{"formula": "bare Ti(0001)", "case": "O atom (in O2Ru; bonded to Ru, and to 3 Ti of the surface; one of 2 alike) of reacted RuO4 (split into ORu (on Ti) and 3 × O (on Ti)), coverage 0.84 per nm²", "xc": "r2SCAN+rVV10", "remark": "other products may be lower", "bond length O-Ru [Å]": 2.15, "shortest bond length O-Ti (to the surface) [Å]": 1.97, "longest bond length O-Ti (to the surface) [Å]": 2.05, "height above the adsorbate-free surface's top heavy atom [Å]": 1.2}